Q: What does r²SCAN give for La2Rh3AuAs4 in P-4m2?
A: The L* value is 71, the CIELAB a* is -1, the yellowness (b*) is 0.00 and the C* value in CIELAB color space is 1.

Task: estimate the r²SCAN result for La2Zn2Al in C2/m.
Answer: L* value 82, CIELAB a* -1, yellowness (b*) 1 and C* value in CIELAB color space 2

Task: estimate the r²SCAN result for MgIn4 in P4/mmm.
Answer: L* value 96, CIELAB a* 0.00, yellowness (b*) 0.00 and C* value in CIELAB color space 0.00

Q: What does r²SCAN give for SrNiGe2 in Cmcm?
A: The L* value is 70, the CIELAB a* is 5, the yellowness (b*) is 3 and the C* value in CIELAB color space is 6.

Q: What does r²SCAN give for Sr2Mg2Cu in C2/c?
A: The L* value is 86, the CIELAB a* is -1, the yellowness (b*) is 6 and the C* value in CIELAB color space is 6.

Task: estimate the r²SCAN result for Sr2AgGe2Si in Fmmm.
Answer: L* value 72, CIELAB a* -2, yellowness (b*) -3 and C* value in CIELAB color space 4

Task: estimate the r²SCAN result for SrRh2Ga5 in Immm.
Answer: L* value 81, CIELAB a* 0.00, yellowness (b*) 3 and C* value in CIELAB color space 3

Q: What does r²SCAN give for Y2Pt4Al3Si in P-4m2?
A: The L* value is 77, the CIELAB a* is 5, the yellowness (b*) is 7 and the C* value in CIELAB color space is 9.